Task: estimate the DFT (r2SCAN) result for largely disordered AlZn/Al2O3, with 2 O/nm² at the interface (remark: a learned potential made the glass; this method failed its lab check).
Answer: eWF 3.797 eV

Task: estimate the DFT (r2SCAN) result for Au/Al2O3 (remark: a learned potential made the glass; this method failed a lab check: effective work function on HfO₂).
Answer: eWF 5.199 eV

Task: estimate the DFT (r2SCAN) result for largely disordered Sc3Ru on amorphous HfO2 with 7 O/nm² between them (remark: a learned potential made the glass; this method failed its lab check).
Answer: eWF 3.294 eV

Q: What does DFT (r2SCAN) give for crystalline Nb3ZrN4/HfO2 (remark: a learned potential made the glass; this method failed its lab check)?
A: The eWF is 3.489 eV.

Q: What does DFT (r2SCAN) give for crystalline WZrN2/HfO2, with 7 O/nm² at the interface (remark: a learned potential made the glass; this method failed its lab check)?
A: The eWF is 4.341 eV.

Task: estimate the DFT (r2SCAN) result for largely disordered Mo3Ca on amorphous ZrO2 with 7 O/nm² between them (remark: a learned potential made the glass; this method failed its lab check).
Answer: eWF 3.487 eV

Q: What does DFT (r2SCAN) give for crystalline MoTi on amorphous HfSiO4 with 2 O/nm² between them (remark: a learned potential made the glass; this method failed its lab check)?
A: The eWF is 4.086 eV.

Q: What does DFT (r2SCAN) give for crystalline W/Al2O3, with 7 O/nm² at the interface (remark: a learned potential made the glass; this method failed its lab check)?
A: The eWF is 5.106 eV.

Task: estimate the DFT (r2SCAN) result for largely disordered LuZn on amorphous Al2O3 with 2 O/nm² between them (remark: a learned potential made the glass; this method failed its lab check).
Answer: eWF 3.606 eV

Q: What does DFT (r2SCAN) give for crystalline CrRu/HfO2, with 4.5 O/nm² at the interface (remark: a learned potential made the glass; this method failed its lab check)?
A: The eWF is 4.579 eV.

Task: estimate the DFT (r2SCAN) result for Ni3Sb/SiO2 (remark: a learned potential made the glass).
Answer: eWF 4.312 eV, Φ_m of the separated electrode 4.512 eV and rigid work of separation 0.073 J m⁻²

Task: estimate the DFT (r2SCAN) result for Ta3Re on amorphous Al2O3 (remark: a learned potential made the glass; this method failed a lab check: effective work function on HfO₂).
Answer: eWF 3.927 eV